bare Ru(0001), reaction Hf(OtBu)4 → C16H35HfO4* + H* (by C-H scission; Hf(OtBu)4 = tetrakis(tert-butoxo)hafnium) at a full inhibitor layer of bis(dimethylamino)dimethylsilane (bound by SiMe2(NMe2)2 → SiC6H17N2* + ½ H2; 1.9 per nm²), less one molecule per cell,, 1.57 nm² cell, gas at 10 Pa
functional: transition-state theory on r2SCAN+rVV10
remark: not checked against measurements; assumes that the H is carried off; with estimated vibrations
log10 of the site-normalised net rate (s⁻¹) at 150 °C, parallel reactions not considered: 3.8
log10 of the site-normalised net rate (s⁻¹) at 250 °C, parallel reactions not considered: 2.3
log10 of the site-normalised net rate (s⁻¹) at 350 °C, parallel reactions not considered: 1.0

a shorted capacitor of polar (Pca21) Hf0.5Zr0.5O2 (001) between W(110) electrodes, 8 cation planes thick, ordered alloy, at -2% biaxial strain, bcc W strained to fit the film, abrupt single-domain model, polarization counted from cubic fluorite
functional: r2SCAN+rVV10
remark: not checked against measurements
polarisation perpendicular to the film for its central atomic structure at E = 0, relative to Fm-3m fluorite: 63.6 μC/cm²
D at the film center: 64.2 μC/cm²
out-of-plane strain ε33 at the film's midplane (reference: bulk at the same in-plane lattice): -0.1 %
mean cation–anion relative polar displacement along the plane normal in the bulk: 0.30 Å

180° (11-20) domain wall in wurtzite AlN containing a V_Al–O_N defect complex, armchair inversion domain wall kept flat as it moves, net defect charge -2, positions (0.333, 0.667, 0) and (-0.333, 0.333, 0) in the non-polar parent unit cell, 107 Å² of wall per defect pair
functional: PBEsol on r2SCAN+rVV10 geometries
remark: not checked against measurements; uncorrected for its images' field, which can attract the wall
overall energy barrier for the domain wall to pass the defect, easier direction: 2.299 eV
overall DW propagation barrier across the defect site (harder direction): 2.367 eV

alpha-quartz SiO2 (P3221), P on O's site, net spin 1 μB at charge +2 and 2 μB at charge +1, in a metastable form at charge +2
functional: HISS
remark: it has rearranged away from the named sites; the spin is unsure; such values missed their lab check
Franck–Condon energy EFC in final charge state +2, from the ground-state geometry of initial charge state +1: 2.64 eV
Franck–Condon energy EFC in final charge state +1, from the ground-state geometry of initial charge state +2: 3.09 eV

c-BN, phosphorus replacing nitrogen, uncharged
functional: HSE06
isotropic on-site force constant of P: 50.7 eV/Å²

splitting of adsorbed Ta(NH3)Br2 into adsorbed Ta(NH2)Br2 and one hydrogen adatom on the nitrogen-terminated (10-11) plane of epsilon-phase TaN
functional: r2SCAN+rVV10//rev-vdW-DF2
remark: the same calculation in rev-vdW-DF2 missed its lab check
energy barrier for the surface reaction from the adsorbed initial state: 0.95 eV

free-standing (100) slab of polar orthorhombic (Pca21) ZrO2 with 6 cation layers, 2 by 1 cell, nothing adsorbed on either side, c is the polar direction
functional: r2SCAN+rVV10
remark: not checked against measurements
polar displacement in the middle of the film as a fraction of the bulk value, along the bulk displacement direction: 78 %
abs. IP polar displacement, cations vs. anions, film center: 0.226 Å
mid-film cation–anion polar displacement (out-of-plane magnitude): 0.000 Å

Hf0.5Zr0.5O2, tetragonal, S.G. P42/nmc, cation sites 6.25% Y and 6.25% Ta, cell and ions relaxed to zero stress, single Hf14Zr14Y2Ta2O64 SQS cell
functional: r2SCAN+rVV10
remark: not checked against measurements
Hill-averaged bulk modulus: 181 GPa
Hill shear modulus, GH: 59 GPa

gaseous Sn(CF3), name: (trifluoromethyl)tin
functional: binary-encounter-Bethe (BEB) theory on Hartree-Fock orbitals with an ωB97M-V threshold
remark: not checked against measurements
Maxwellian electron-impact ionization rate coefficient at Te = 2 eV: 5.5e-16 m³/s
Maxwellian electron-impact ionization rate coefficient at Te = 3 eV: 2.9e-15 m³/s
Maxwellian electron-impact ionization rate coefficient at Te = 5 eV: 1.4e-14 m³/s
Maxwellian electron-impact ionization rate coefficient at Te = 10 eV: 5.8e-14 m³/s

amorphous InGaZnO4 (cooled at 270 K/ps), O atom (bonded to 1 In, 1 Ga and 1 Zn; 1.46 Å from the defect) at interstitial H (charge +1; as a hydroxyl; nearest metals Zn at 2.4 Å, Zn at 2.5 Å, Zn at 2.6 Å, Ga at 2.6 Å and In at 2.6 Å)
functional: r2SCAN
remark: not checked against measurements; a learned potential made the glass; without the cell's charged background, about 0.2 eV higher per unit of positive charge; with the core hole its sign may differ
O 1s XPS binding energy shift (initial-state approximation) referenced to the mean of all O sites in the defect-free film: -0.11 eV
O 1s binding energy shift in the initial-state approximation, relative to the same atom without the defect: 0.41 eV

gaseous Ir(acac)(C2H4), name: (acetylacetonato)(ethylene)iridium
functional: binary-encounter-Bethe (BEB) theory on Hartree-Fock orbitals with an ωB97M-V threshold
remark: not checked against measurements; Hartree-Fock's electronic state may differ from DFT's
total electron impact ionisation cross-section at 8 eV: 0.248 Å²
total electron impact ionisation cross-section at 10 eV: 0.969 Å²
total electron impact ionisation cross-section at 12 eV: 2.39 Å²
total electron impact ionisation cross-section at 15 eV: 4.77 Å²
total electron impact ionisation cross-section at 20 eV: 9.87 Å²
total electron impact ionisation cross-section at 30 eV: 17.7 Å²

GaN(0001), with OH on three in four of the top Ga atoms and H2O on the rest, Si atom (in C3H9Si; bonded to 3 C, and to O of the surface) of the adsorbed product of the step O-H* + SiMe3(NMe2) → O-SiMe3* + HNMe2, coverage 0.95 per nm²
functional: HSE06 ΔSCF on r2SCAN+rVV10 geometries
remark: not checked against measurements; the slab has an unscreened polarization field; the surface is metastable, as it has a lower form; the product may have lower forms
ΔBE(Si 2p3/2) vs. Si bonded to N and 3 C in Me3SiNMe2(g): -0.55 eV

gas-phase reaction AsCl2Br → AsCl2 + Br
functional: a collision-limit estimate on CCSD(T)//PBE0-D3(BJ)
remark: not checked against measurements
upper-limit estimate of log10(k∞ / s⁻¹) at T = 200 °C: -10.5
upper-limit estimate of log10(k∞ / s⁻¹) at T = 300 °C: -5.8
upper-limit estimate of log10(k∞ / s⁻¹) at T = 400 °C: -2.6

amorphous In-Zn oxide (In:Zn = 1:3), O atom (neighbours Zn at 1.92 Å (which has 4 O), In at 2.09 Å (6 O), In at 2.15 Å (5 O)), defect-free, quenched sample 1
functional: LAK ΔSCF on r2SCAN geometries
remark: not checked against measurements; a learned potential made the glass
ΔEB(O 1s) with respect to the pristine-film O average: -0.66 eV

Pt(111) whose terrace holds 0.9 O atoms per nm², etch step *PtO + *O → PtO2(g) (the Pt is an adatom, and takes O from the terrace), cell area 1.07 nm²
functional: transition-state theory on RPBE//r2SCAN+rVV10
remark: not checked against measurements; its electronic state is in doubt; the products lie above the transition state
log10(k/s⁻¹) for barrier crossing at 25 °C: 2.6
log10(k/s⁻¹) for barrier crossing at 250 °C: 7.3
log10(k/s⁻¹) for barrier crossing at 600 °C: 9.8

diamond cubic Si (No. 227), ruthenium in an interstitial position, charge -1, spin 1/2, about D2d symmetry, nucleus: Si with 4 Si at 2.35 to 2.36 Å, 4.51 Å from the atom with the most spin, mean of 8 alike
functional: r2SCAN on HSE06 geometries
remark: the isotropic part lacks core polarization
isotropic HFCC of ²⁹Si: -18.4 MHz
b(²⁹Si) (A∥ = a + 2b): -1.52 MHz

β-Si3N4(0001) with 6.0 NH2 and 6.0 NH per nm², band of the twist of NH2 bonded to two Si (mixed with the Mo-N stretch of N bonded to Mo and Si; the higher in wavenumber of 2 such; one mode per cell) at the reacting site after the step N-H* + MoF6 → N-MoF5* + HF, 1.5 nm² cell
functional: PBEsol
remark: such values missed their lab check in r2SCAN+rVV10; the product may have lower forms
harmonic frequency ω: 1128 cm^-1

In-Ga-Zn oxide (amorphous, 4:2:3 metal atomic ratio), O atom (bonded to 1 In, 1 Ga and 1 Zn; 3.92 Å from the defect) at an O vacancy (charge 0; the missing O was bonded to 2 In, 1 Ga and 1 Zn; nearest metals In at 1.7 Å, Zn at 1.9 Å, In at 2.5 Å, Ga at 2.6 Å and Zn at 3.5 Å)
functional: r2SCAN
remark: such values missed their lab check; a learned potential made the glass; it may ionize in a larger cell
¹⁷O NMR quadrupolar coupling parameter C_Q: 4.56 MHz
electric field gradient asymmetry parameter: 0.49

wurtzite AlN with Mg on 8.33% of the cation sites and O on 8.33% of the anion sites, stress-free, one quasi-random Al44Mg4N44O4 cell
functional: HSE06 on r2SCAN+rVV10 geometries
remark: this method missed its lab check
computed energy band gap (counting any defect levels): 5.12 eV

Co(CH2CHCH)(CO)3 adsorbate on the Al/Co-terminated CoAl(110) facet
functional: optB88-vdW//rev-vdW-DF2
remark: the same calculation in rev-vdW-DF2 missed its lab check; the program warned about an electronic state; some starts fell apart, so it may be short-lived
E_form using solid Co and CH4, H2O and H2 gases as references: 5.91 eV

C (No. 227), stretched equally in all directions within (111), thickness unconstrained
functional: r2SCAN
average in-plane true stress at 12% biaxial strain: 87.4 GPa
average in-plane true stress at 14% biaxial strain: 92.6 GPa
average in-plane true stress at 16% biaxial strain: 95.9 GPa
average in-plane true stress at 18% biaxial strain: 97.8 GPa
average in-plane true stress at 20% biaxial strain: 98.4 GPa
average in-plane true stress at 22% biaxial strain: 97.9 GPa

Si-terminated C54 TiSi2(010) with 16.0 O atoms per nm², deposited at random and annealed, mean of 2 samples, cut with its top layer 0.72 Å above the next (Ti) layer, 163 Å² surface cell, with a the shortest axis and c the longest
functional: r2SCAN
remark: the bare face reconstructs in this cell
d(Si–O), mean over bonds between added atoms and substrate: 1.69 Å
d(Ti–O), mean over bonds between added atoms and substrate: 1.95 Å

In-Ga-Zn oxide (amorphous, 5:1:3 metal atomic ratio), O atom (bonded to 2 In and 1 Ga at 2.00 to 2.09 Å), pristine, quenched model 4
functional: r2SCAN with semicore states
remark: such values missed their lab check; a learned potential made the glass
¹⁷O NMR quadrupolar coupling parameter C_Q: 3.16 MHz

AlF3 adsorbed on the Rh(111) surface
functional: rev-vdW-DF2
remark: this method missed its lab check
chemisorption or physisorption energy (negative if bound): -1.26 eV
formation energy (reference species: Al(s), HF(g), H2(g)): -4.98 eV